{"compound": "Ag4Zn4In3Ga", "space_group": "P3m1, trigonal", "method": "PBEsol", "ρ [g/cm³]": 8.580, "mean distance to the closest neighbouring atom [angstrom]": 2.752, "unit-cell edge length a [angstrom]": 6.100, "c lattice constant [angstrom]": 6.648, "mean interatomic distance between gallium and its 12 nearest neighbouring atoms [angstrom]": 2.946, "mean interatomic distance between indium and its 12 nearest neighbouring atoms [angstrom]": 2.988}
{"compound": "MgZnPbMnO6", "space_group": "R3", "method": "PBEsol", "ρ [g/cm³]": 6.858, "mean distance to the closest neighbouring atom [angstrom]": 1.953, "unit-cell edge length a [angstrom]": 5.223, "c lattice constant [angstrom]": 13.77, "mean interatomic distance between magnesium and its 6 nearest neighbouring atoms [angstrom]": 2.103, "mean interatomic distance between zinc and its 6 nearest neighbouring atoms [angstrom]": 2.119}
{"compound": "Ba3In2As3P", "space_group": "Cm, monoclinic", "method": "r²SCAN", "ρ [g/cm³]": 5.264, "mean distance to the closest neighbouring atom [angstrom]": 2.832, "unit-cell edge length a [angstrom]": 15.00, "cell parameter along the b axis [angstrom]": 4.452, "c lattice constant [angstrom]": 10.27, "β angle of the conventional unit cell [deg]": 124.3}
{"compound": "Zn7HgSe2Te4S2", "space_group": "P1, triclinic", "method": "PBEsol", "ρ [g/cm³]": 5.771, "mean distance to the closest neighbouring atom [angstrom]": 2.453, "unit-cell edge length a [angstrom]": 7.931, "cell parameter along the b axis [angstrom]": 7.935, "c lattice constant [angstrom]": 8.245, "mean interatomic distance between zinc and its 4 nearest neighbouring atoms [angstrom]": 2.519}
{"compound": "MgAg2SnTe3Se", "space_group": "Cm, monoclinic", "method": "HSE06", "ρ [g/cm³]": 5.311, "mean distance to the closest neighbouring atom [angstrom]": 2.677, "unit-cell edge length a [angstrom]": 8.862, "cell parameter along the b axis [angstrom]": 8.974, "c lattice constant [angstrom]": 7.804, "β angle of the conventional unit cell [deg]": 124.2}
{"compound": "LaSc3As4Te4", "space_group": "Pm, monoclinic", "method": "HSE06", "ρ [g/cm³]": 6.314, "mean distance to the closest neighbouring atom [angstrom]": 2.830, "unit-cell edge length a [angstrom]": 7.375, "cell parameter along the b axis [angstrom]": 3.962, "c lattice constant [angstrom]": 9.755, "β angle of the conventional unit cell [deg]": 90.27}
{"compound": "Ti3VPd8", "space_group": "C2/m, monoclinic", "method": "r²SCAN", "ρ [g/cm³]": 9.676, "mean distance to the closest neighbouring atom [angstrom]": 2.668, "unit-cell edge length a [angstrom]": 9.489, "cell parameter along the b axis [angstrom]": 8.543, "c lattice constant [angstrom]": 4.630, "β angle of the conventional unit cell [deg]": 107.0}
{"compound": "AuCu4MgZn3", "space_group": "Fmm2, orthorhombic", "method": "r²SCAN", "ρ [g/cm³]": 9.125, "mean distance to the closest neighbouring atom [angstrom]": 2.573, "unit-cell edge length a [angstrom]": 3.791, "cell parameter along the b axis [angstrom]": 11.28, "c lattice constant [angstrom]": 11.43, "mean interatomic distance between zinc and its 12 nearest neighbouring atoms [angstrom]": 2.685}
{"compound": "LaWO4", "space_group": "C2/c, monoclinic", "method": "r²SCAN", "ρ [g/cm³]": 7.850, "mean distance to the closest neighbouring atom [angstrom]": 1.993, "unit-cell edge length a [angstrom]": 6.996, "cell parameter along the b axis [angstrom]": 11.62, "c lattice constant [angstrom]": 5.122, "β angle of the conventional unit cell [deg]": 128.2}
{"compound": "ordered Zr0.25Ti0.75O2", "space_group": "Cm, monoclinic", "method": "HSE06", "ρ [g/cm³]": 4.002, "mean distance to the closest neighbouring atom [angstrom]": 1.872, "unit-cell edge length a [angstrom]": 12.48, "cell parameter along the b axis [angstrom]": 3.794, "c lattice constant [angstrom]": 6.654, "β angle of the conventional unit cell [deg]": 107.1}
{"compound": "ordered V3As0.5P0.5", "space_group": "Pm-3, cubic", "method": "r²SCAN", "ρ [g/cm³]": 6.757, "mean distance to the closest neighbouring atom [angstrom]": 2.363, "mean interatomic distance between phosphorus and its 12 nearest neighbouring atoms [angstrom]": 2.594, "mean interatomic distance between arsenic and its 12 nearest neighbouring atoms [angstrom]": 2.615}
{"compound": "Hf2N2Se", "space_group": "P-3m1", "method": "r²SCAN", "ρ [g/cm³]": 10.29, "mean distance to the closest neighbouring atom [angstrom]": 2.283, "mean interatomic distance between hafnium and its 4 nearest neighbouring atoms [angstrom]": 2.136}